Simulation summary

When ordered In0.5Ga0.25Al0.25Sb (P3m1) is calculated with r2SCAN+D4, the calculated electronic band gap is 0.00 eV.
When Br2Pb2Se (R-3m) is calculated with HSE06, the calculated electronic band gap is 2.08 eV.
When InAl5As3P3 (P3m1) (-2% biaxial strain in the (0001) plane) is calculated with DD-r2SCANH, the calculated electronic band gap is 1.25 eV.
When AgBa2CPd (P4/mmm) is calculated with HSE06, the calculated electronic band gap is 0.00 eV.